Formula  Space group  Theory  Bulk elastic modulus [GPa]
Pd2InF8  C2/m  r2SCAN+rVV10  56
ZrTaSi  I4/mmm  DFT-r2SCAN  162